Calculated properties

crystal; symmetry; system; theory; result
WOF3; Cmcm; -; rVV10; electronic DOS in a window of about ±0.2 eV centered on the Fermi energy 0.861 states/eV per atom
CoAg5; P4/mmm; -; HSE06 hybrid DFT; "electronic DOS in a window of about ±0.2 eV centered on the Fermi energy 0.295 states/eV per atom; spin polarization around the Fermi energy -25.05 %; largest local magnetic moment (spin contribution) 2.434 Bohr magnetons"
SrCo2Ge2; I4/mmm; -; DFT (PBEsol); "electronic DOS in a window of about ±0.2 eV centered on the Fermi energy 0.468 states/eV per atom; Drude plasma energy ħω_p averaged over directions 3.481 eV; bare in-plane plasma frequency ωp,ab 3.082 eV; intraband plasma energy for polarisation parallel to the c axis 4.166 eV; orientation-averaged ρλ product 19.34 10⁻¹⁶ Ω m²; in-plane ρλ product 21.39 10⁻¹⁶ Ω m²"
MnPb2; I4/mcm; +1.5% [110]/[001] shear strain; DFT-LDA; "electronic DOS in a window of about ±0.2 eV centered on the Fermi energy 0.691 states/eV per atom; largest local magnetic moment (spin contribution) 3.588 Bohr magnetons"
LaPdSi; P-6m2; -1.2% uniaxial strain along [1-100]; r2SCAN meta-GGA; "electronic DOS in a window of about ±0.2 eV centered on the Fermi energy 0.666 states/eV per atom; average vF 4.241 10⁵ m/s; E(ε) − E(0) 0.775 meV atom⁻¹; longitudinal stress in uniaxial tension (+) or compression (−) -1.007 GPa"
MnOsAl; P4/nmm; -; WC; electronic DOS in a window of about ±0.2 eV centered on the Fermi energy 0.881 states/eV per atom
Hf2ZnNi3Al2; P-4m2; -; HISS+SOC; electronic DOS in a window of about ±0.2 eV centered on the Fermi energy 0.324 states/eV per atom
Ti3Hf; Amm2; -; OFR2; "electronic DOS in a window of about ±0.2 eV centered on the Fermi energy 0.962 states/eV per atom; average vF 2.737 10⁵ m/s"
ZrCu2Ga; Fm-3m; -; HSE06 hybrid DFT; "electronic DOS in a window of about ±0.2 eV centered on the Fermi energy 0.238 states/eV per atom; average vF 9.273 10⁵ m/s"
TaWSe3S; Pm; biaxial ε∥ = +0.75%, (001) plane; rVV10; "electronic DOS in a window of about ±0.2 eV centered on the Fermi energy 0.527 states/eV per atom; E(ε) − E(0) 1.510 meV atom⁻¹; average in-plane normal stress (+ tensile, − compressive) 1.519 GPa"
Mo2CuRh; I4/mmm; with the lattice vectors of Mo2IrRh; DFT (PBEsol); "electronic DOS in a window of about ±0.2 eV centered on the Fermi energy 1.317 states/eV per atom; average vF 2.816 10⁵ m/s; Drude plasma energy ħω_p averaged over directions 5.585 eV; bare in-plane plasma frequency ωp,ab 5.912 eV; intraband plasma energy for polarisation parallel to the c axis 4.863 eV; orientation-averaged ρλ product 6.768 10⁻¹⁶ Ω m²"
Y2PdCdAl4; Amm2; -; DFT (PBEsol); "electronic DOS in a window of about ±0.2 eV centered on the Fermi energy 0.385 states/eV per atom; VRH shear modulus G 53.90 GPa; VRH Young's modulus 135.1 GPa; Poisson's ratio (Hill) 0.253; longitudinal wave speed cL in a polycrystal 5.480 km/s; isotropic aggregate VS 3.152 km/s"